Calculated properties

PBE run on ordered Na0.5Li0.5NbO3 (R3, #146), +1% biaxial strain in the (10-10) plane, other dimensions held finished: mean nearest-neighbour (NN) spacing = 1.958 Å, smallest first-neighbour distance of lithium = 2.158 Å, largest Li–ligand distance in the first coordination shell = 2.380 Å